Calculated properties

r²SCAN+rVV10 run on OH-terminated m-ZrO2(-111) (4.5 bridging OH nm⁻²), Ti atom (bonded to 4 Cl, and to 2 O of the surface) of intact adsorbed TiCl4, adsorbed at a surface density of 0.75 × 10¹⁴ per cm² (remark: a bond of the surface opens) finished: minimum bond distance r_min(Ti–Cl) = 2.26 angstrom, longest Ti–Cl bond length = 2.49 angstrom, distance from Ti to the nearest surface O atom = 1.94 angstrom, longest adsorbate–surface Ti–O bond = 1.98 angstrom, z coordinate relative to the highest non-hydrogen atom of the slab without adsorbate = 1.2 angstrom